crystal; space group; system; functional; remark; result
orthorhombic Sn6Zn3Ca2; Cmcm, No. 63; r2SCAN structure, axes c < a < b; DFT-PBEsol; -; Fermi velocity averaged over the Fermi surface 7.14 ×10⁵ m/s
CH2C(O)N adsorbed on Cu(111); -; -; rev-vdW-DF2; -; "net Bader charge of the adsorbate -1.21 e; work-function difference between the surface with and without the adsorbate, one adsorbate per 0.9 nm² 0.12 eV; highest harmonic vibrational frequency of the adsorbate 3104 1/cm"
amorphous GaZnO_x (Ga/Zn = 2/1); -; Ga atom (bonded to 4 O at 1.81 to 1.90 Å) (the higher in coupling of 2 such), defect-free, quenched sample 1; HSE06 on r2SCAN geometries; "such values missed their lab check; a learned potential made the glass"; ⁷¹Ga quadrupole coupling constant (C_Q) 18.6 MHz
planar-constrained hexagonal h-AlN with 41.7% of the cations replaced by Y; -; stress-free, one quasi-random Al28Y20N48 cell; DFT (LDA); not checked against measurements; total energy relative to the wurtzite structure 124.5 meV per formula unit
cubic nickel monoaluminide; Pm-3m, No. 221; Mn-for-Ni substitution; DFT-r2SCAN; -; "q_Bader(Mn) -0.75 e; μ(Mn) 3.21 μ_B; trace of the relaxation volume tensor 4.9 Å³; d_min(Mn-Al) 2.55 Å; d_min(Mn-Ni) 2.82 Å"
thermal Ir ALD on Ir(111) using (MeCp)Ir(CHD) followed by H2; -; doses: 10 Pa for 2 s then 100 Pa for 10 s, with 5 s purges, chd: 1,3-cyclohexadiene; a mean-field microkinetic model on optB88-vdW//rev-vdW-DF2 (worse than guessing on published processes); "this model missed its lab check; the model has no sink for the precursor's carbon, so any that stays limits growth; no growth of Ir, with solid C favoured; that may be false, as this functional puts deposition too far uphill"; "net GPC (Ir, 200 °C) 0.00 atoms/nm²; net GPC (Ir, 300 °C) 0.00 atoms/nm²"
C interstitial at the asymmetric 70° (10 -6 -4 1)/(8 -6 -2 -9) grain boundary in hcp Ru; -; site ranked 3 of 94 from the most stable by a learned potential, 0.99 solute atoms per nm²; DFT-PBEsol; not checked against measurements; segregation energy vs. lowest-energy bulk site in Ru (E_seg < 0: bound) -1.58 eV
interstitial O near the interface of amorphous Al2O3 on amorphous InGaZnO4; -; 5.0 Å into the amorphous Al2O3 from interface 2, bonded to 2 Al + 1 O at charge 0, bonded to 3 Al at charge -2; DFT-HSE06; one site in one model; "total spin magnetic moment (q = 0) 0.00 μ_B; distance from the O atom to its nearest bonded neighbour, O, charge state 0 1.437 Å; intrinsic atomic orbital charge, O atom, q = 0 -0.43 e"
one Ir atom on free-standing nanoporous graphene with a pore made by removing one carbon hexagon, its 6 rim atoms replaced by N; -; where it lands; r2SCAN+rVV10; this method missed its lab check; out-of-plane distance from the center plane of the sheet 0.00 Å
CoCl⁺ + H + 2e⁻ channel in electron ionization of gaseous CoHCl; -; -; ωB97M-V//ωB97X-D3(BJ); not checked against measurements; 0 K thermochemical threshold energy 11.35 eV
cubic Al2PtLi; Fm-3m, No. 225; r2SCAN structure; r2SCAN + spin-orbit coupling + Boltzmann transport with a constant mean free path; the same calculation in r2SCAN missed its lab check; ordinary Hall effect (OHE) coefficient at 295 K (weak field, negative for electrons) 2.52 ×10⁻¹⁰ m³/C
diamond cubic Si; Fd-3m; N on Si's site; r2SCAN with HSE06 band edges; this method missed its lab check; "charge-state transition level (-1/0) referenced to the VBM 0.96 eV; charge-state transition level (-1/0) under the CBM 0.18 eV"
4H-SiC; P63mc; F on C's site next to a vacancy of C, 4H polytype, charge +2, spin 1/2, on the quasi-cubic site of C and the quasi-cubic site of C, about C1 symmetry, nucleus: C with 4 Si at 1.86 to 1.90 Å, 4.85 Å from the atom with the most spin; DFT-HSE06; -; "isotropic ¹³C hyperfine coupling constant 26.2 MHz; ¹³C anisotropic hyperfine parameter b (A∥ = a + 2b) 4.84 MHz; Voronoi spin population of the atom 0.050 electrons; s-orbital spin population in the atom's PAW sphere 0.004 electrons; p contribution to the site's PAW-sphere spin magnetisation 0.025 electrons"
α-titanium; -; Ag–vacancy pair moving on the Ti sublattice, path: the lowest for long-range travel within one plane; DFT-PBEsol; "a rival form or path lies close; this method missed its lab check"; "lowest principal component of the activation elastic dipole tensor, transition state minus the orientation average of the ground state (positive if the crystal expands) -4.5 eV; intermediate principal component of the activation elastic dipole, saddle point minus orientation-averaged ground state (positive if it expands the crystal) -1.0 eV; max. principal value of the migration dipole tensor, transition state minus orientational average of the ground state (> 0 for expansion) 7.1 eV"
rock salt Al0.83Sc0.17N with O on 6.25% of the anion sites and compensating vacancies on 2.08% of the cation sites; -; stress-free, one quasi-random Al39Sc8N45O3 cell; DFT-r2SCAN; not checked against measurements; lattice parameter a 4.129 Å
BN; F-43m; O on N's site, net spin 1 μB at charge 0 and 0 μB at charge -1; DD-r2SCAN; "one charge is never the lowest (negative U); such values missed their lab check"; emission FWHM at 0 K for hole capture in charge state -1 0.85 eV
gas-phase dissociative ionization e⁻ + WO2Me → WO2⁺ + CH3 + 2 e⁻; -; -; CCSD(T)//ωB97X-D3(BJ); "not checked against measurements; some of this molecule's thresholds have a large triples correction"; 0 K thermochemical threshold energy 11.95 eV
orthorhombic titanium monosilicide(101) surface; Pnma, No. 62; outer planes as cut: TiSi/Si/Si/Si at depths of 0.0/0.4/1.2/1.5 Å, axes: 6.5 × 3.6 × 5.0 Å; r2SCAN+rVV10//rev-vdW-DF2; not checked against measurements; E_vac − E_F 4.42 eV
amorphous oxide with a metal composition of In:Ga:Zn = 1:2:1; -; In atom (bonded to 5 O at 2.06 to 2.23 Å), defect-free, quenched sample 1; HSE06 on r2SCAN geometries; "such values missed their lab check, which had only other elements; a learned potential made the glass"; QCC C_Q for In-115 -220 MHz
solid Cu(C7H10)(tfac) (C7H10 has SMILES C=C(C)C#CCC); -; molecular crystal, space group P-1, 2 formula units per primitive cell; PBE0-D4//rev-vdW-DF2; "the same calculation in rev-vdW-DF2 missed its lab check on differences between like compounds; melting and decomposition are ignored; this method overstates metal-organics' vapor pressures, on average over tenfold"; "log10 vapour pressure (Pa) at 25 °C -0.3; log10 vapour pressure (Pa) at 50 °C 1.2; log10 vapour pressure (Pa) at 100 °C 3.4; log10 vapour pressure (Pa) at 150 °C 5.1; sublimation temperature at 1 Torr vapor pressure 343 K"
pristine Co(0001); -; "Cl atom (in Cl4Mo; bonded to Mo, and to 2 Co of the surface) of reacted MoCl5 (split into Cl4Mo (on Co) and Cl (on Co)), coverage 1.19 per nm²"; RPBE ΔSCF on r2SCAN+rVV10 geometries; "its lab check passed, but had no case like this; other products may be lower"; Cl 2p3/2 binding energy (referenced to the Fermi level, calibrated to one measured line) 198.72 eV
one H2O molecule on free-standing monolayer 1H-WSe2 with two Se vacancies, one in each face and as close as they can be; -; in its physisorption well; r2SCAN+rVV10; the molecule can also react with the sheet; "maximum displacement of the membrane atoms 0.01 Å; total spin magnetic moment 0.00 μ_B"
monoclinic (P21/c) ZrO2 with Gd on 6.25% of the cation sites and Nb on 6.25% of the cation sites; -; stress-free, one quasi-random Zr28Gd2Nb2O64 cell; DFT (LDA); "not checked against measurements; 4f levels left out"; calculated VBM–CBM gap (counting any defect levels) 3.12 eV
Al vacancy on Al/Sc-terminated C15 Al2Sc(110); -; ideal cut, lowest-energy termination; DFT-PBEsol; "the same calculation in r2SCAN missed its lab check on pure metals' adatoms; its lowest form is Al vacancy plus Al on Sc's site plus Sc on Al's site; this ideal face wouldn't be stable in equilibrium"; "migration barrier along [-110] 0.71 eV; Arrhenius activation energy for diffusion (formation + migration) in direction [-110], stoichiometric material at 300 °C 1.65 eV; E_saddle (along [-110], relative to the unreconstructed defect) 0.70 eV; hopping barrier across [-110] 2.08 eV; effective diffusion barrier across [-110], formation energy plus migration barrier, stoichiometric crystal at 300 °C 3.02 eV; transition state energy E_TS across [-110] with the unreconstructed defect as the energy zero 2.08 eV"
amorphous SiO2 with 1.4 free OH per nm²; -; etch step (*O)3Si(OH) + HF(g) → (*O)2SiF(OH) + *OH (HF breaking the Si-O back bond, with a neighbouring group of the surface as the proton's relay), at the Si that starts bonded to O at 1.62, O at 1.63, O at 1.65 and O at 1.66 Å, whose 1.63 Å bond breaks, 1.45 nm² cell; r2SCAN+rVV10; "one patch of a glass that a learned potential made; one site of one small amorphous model; other bonds change too; the surface is metastable, as it has a lower form; charges from the smooth valence density"; overall Bader (AIM) charge on the atoms of gas-phase origin with the products adsorbed on the surface -0.18 e
InGaZnO4; P2/m; Mn on Ga's site, Ga and Zn ordered in rows, charge +2, spin 1, about Cs symmetry, nucleus: In with 6 O at 2.13 to 2.28 Å, 3.61 Å from the atom with the most spin, mean of 2 alike; r2SCAN on HSE06 geometries; the sign means little, as η is near 1; ¹¹⁵In nuclear quadrupole coupling constant 153 MHz
cleavage of the NbF5–C2H4 bond in gas-phase NbF5(C2H4); -; -; B2GP-PLYP-D3(BJ)//ωB97X-D3(BJ); not checked against measurements; bond dissociation energy D_0 0.38 eV
gaseous HCN; -; name: hydrogen cyanide; ωB97X-D3(BJ); -; "Hirshfeld partial charge on the CH unit 0.21 e; N Hirshfeld charge -0.21 e"
ZrO2, tetragonal, S.G. P42/nmc, 6.25% of cation sites occupied by Si; -; clamped to the polar phase's (111) plane at +3% biaxial strain, in its own lowest orientation, one quasi-random Zr30Si2O64 cell; DFT-r2SCAN; "not checked against measurements; the tetragonal cell is distorted, and is tetragonal only on average"; mean optical dielectric constant 4.88
a-Ta2O5 (4.7 OH/nm²); -; "reaction C5H7O2* + H* → Hacac at a full inhibitor layer of acetylacetone (enol) (bound by Hacac + OH* → C5H7O2* + H2O; 3.1 per nm²), 1.27 nm² cell"; r2SCAN+rVV10; "this method missed its lab check on layers' densities and losses; a higher saddle may lie on the way; one patch of a glass that a learned potential made; other bonds change too; the slab has a lower form"; energy barrier 1.20 eV
fcc Cu(111) / Al3-terminated C15 Al2Ca(111) junction; -; listed from the bottom up, matched at 19:4 surface cells, strained by up to 1.2%, each crystal's close-packed rows turned from the last one's by 23°; DFT-r2SCAN; "an idealized interface; a layer is distorted or partly rebuilt"; "interlayer spacing between the lower Cu and the upper Al2Ca 1.68 Å; d_min(Cu–Al) across the lower Cu/upper Al2Ca interface 2.33 Å; d_min(Cu–Ca) across the lower Cu/upper Al2Ca interface 3.35 Å"
protonolysis reaction SiCl4(g) + CH3CH(CH3)OH(g) → SiCl3OCH(CH3)2(g) + HCl(g); -; -; PBE0-D3(BJ)//ωB97X-D3(BJ); -; enthalpy of reaction at 298 K -27.6 kJ mol⁻¹